Calculated properties

Compound & Functional & Remark & Result \\
\hline
adsorbed Mg monomer at a type-B step (triangular microfacet) on Hf(0001) & transition-state theory on RPBE with PBEsol's prefactor & the same calculation in r2SCAN+rVV10 missed its lab check on barriers; the prefactor is assumed, and may be tenfold off & per-path rate constant for interlayer exchange down the step at 25 °C 0.00057 s⁻¹; per-path rate constant for interlayer exchange down the step at 100 °C 0.84 s⁻¹; per-path rate constant for interlayer exchange down the step at 250 °C 3400 s⁻¹; per-path rate constant for interlayer exchange down the step at 400 °C 340000 s⁻¹ \\
a single Mo adatom at a B step (with a triangular microfacet) of Co(0001) & transition-state theory on r²SCAN+rVV10 with RPBE's prefactor & this method missed its lab check on barriers; the prefactor is assumed, and may be tenfold off & per-path rate constant for interlayer exchange down the step at 25 °C 7.3e+10 s⁻¹; per-path rate constant for interlayer exchange down the step at 100 °C 1.5e+11 s⁻¹ \\